Computed values

Q: What does HSE06 ΔSCF on r2SCAN+rVV10 geometries give for a W atom (in Cl3H3N2W; bonded to N and 3 Cl, and to N of the surface) of the adsorbed product of the step N-WCl4* + N2H4 → N-WCl3(NHNH2)* + HCl (earlier: WCl5 binds at N-H and loses Cl as HCl) on β-Si3N4 (0001) with surface densities of 6.0 nm⁻² for NH2 and 6.0 nm⁻² for NH (surface coverage 0.67 nm⁻²) (remark: its lab check passed, but had no case like this; its calibration, in a metal, may not carry over; the product may have lower forms; about the mean of a spin-split line; less sure for a transition metal in a compound)?
A: The BE(W 4f7/2) relative to E_vac of the surface prior to adsorption (single-line experimental calibration) is 37.27 eV.

Task: estimate the r2SCAN ΔSCF on r2SCAN+rVV10 geometries result for a W atom (in Cl3W; bonded to 3 Cl, and to 4 Rh of the surface) of the adsorbed product of the step WCl4* → WCl3* + Cl* (earlier: WCl5 dissociates at its bond to Cl) on bare Rh(111) slab (surface coverage 1.01 nm⁻²) (remark: its lab check passed, but had no case like this; its calibration, in a metal, may not carry over; the product may have lower forms; less sure for a transition metal in a compound).
Answer: W 4f7/2 BE (vs. E_F, one-point calibration to experiment) 32.41 eV

Task: estimate the PBEsol ΔSCF on r2SCAN+rVV10 geometries result for a surface W atom (bonded to H, O and 10 W, and to O of the adsorbate; 1.1 Å below the adsorbate-free surface's top heavy atom) beside the adsorbed product of the step MeOH → OMe* + H* (MeOH dissociates at a bond to H) on p(2×1)-O/W(110) (0.5 ML, threefold hollow) (surface coverage 0.88 nm⁻²) (remark: its lab check passed, but had no case like this; the product may have lower forms).
Answer: W 4f7/2 BE (vs. E_F, one-point calibration to experiment) 31.72 eV and W 4f7/2 relative binding energy (substrate line set to zero) 0.33 eV